DFT results

At the r2SCAN level, a tetragonal WSi₂(001) slab (11.8 Å film) shows a vacuum work function of 4.61 eV. Measurements on WSi2 (I4/mmm) find a work function of 4.7 eV (approximate mid-value of reported values).

At the PBEsol level, a hexagonal close-packed Ti(112̄0) slab (7.3 Å film) shows a vacuum work function of 2.62 eV. In experiments on Ti (P63/mmc), the work function is 4.3 eV.

According to PBE, a Sn₂Ga₂Ni₃(001) slab in #12 (4.9 Å film) has a vacuum work function of 4.30 eV.

At the LDA level, a two-dimensional crystal of PdTa₂S₆ in #12 (2 layers) shows a vacuum work function of 5.85 eV.

According to r2SCAN+D3(BJ), a CuAl₂(001) slab in #71 (16.6 Å film) has a vacuum work function of 4.24 eV.

At the PBEsol level, a VBGe₂(112̄0) slab in #156 (5.4 Å film) shows a vacuum work function of 4.45 eV.

According to LDA+SOC, a PdSi(001) slab in #59 (20.0 Å film) has a vacuum work function of 4.40 eV.

At the LDA level, the (101) surface of Zr2Fe in I4/mcm (6.3 Å film) shows a vacuum work function of 4.00 eV.

At the r2SCAN+rVV10 level, a GaNiPdAs(100) slab in #31 (3.5 Å film) shows a vacuum work function of 4.60 eV.

According to revPBE+D3(BJ), the (001) surface of CaBi2 in Cmcm (9.0 Å film) has a vacuum work function of 3.39 eV.

At the r2SCAN level, a PtHfGe₂(100) slab in #31 (3.9 Å film) shows a vacuum work function of 4.68 eV.

At the r2SCAN level, a NbTiGe₄(010) slab in #38 (5.6 Å film) shows a vacuum work function of 4.56 eV.

At the LDA level, a hexagonal MnTe(101̄0) slab (11.0 Å film) (remark: not the ground state) shows a vacuum work function of 4.88 eV. In the lab, MnTe (P63/mmc) shows a work function of 5.14 eV (film, UPS).

According to PBE, a (112̄0) surface slab of NbN (about 9 Å thick) has a vacuum work function of 4.07 eV.

According to LDA, the (0001) surface of MoSn2 in P6222 (4.9 Å film) has a vacuum work function of 4.55 eV.

At the PBEsol level, an AlGaNiRu(110) slab in #99 (4.2 Å film) shows a vacuum work function of 4.83 eV.

At the PBEsol level, the (100) surface of CoAgIr in Imm2 (4.0 Å film) shows a vacuum work function of 4.39 eV.

According to PBE, a fluorite-type Ga₂Au(111) slab (7.0 Å film) has a vacuum work function of 4.19 eV.

At the PBEsol level, a Bi₄Te₂Se(112̄0) slab in #166 (11.0 Å film) shows a vacuum work function of 4.25 eV.

At the PBEsol level, the (11-20) surface of HfTiC in R3m (7.9 Å film) shows a vacuum work function of 3.17 eV.

At the PBEsol level, the (100) surface of Au3In in Pmmn (7.1 Å film) shows a vacuum work function of 4.88 eV.

At the PBE level, a NbRuO₄(100) slab in #65 (6.5 Å film) shows a vacuum work function of 5.19 eV.

According to r2SCAN, the (110) surface of fluorite-type PtAl2 in Fm-3m (8.3 Å film) has a vacuum work function of 4.52 eV.

At the PBE level, a (100) film of YMnAl (about 10 Å thick (on the ordered crystal's own axes), with Ga for the outermost Al) shows a vacuum work function of 3.65 eV.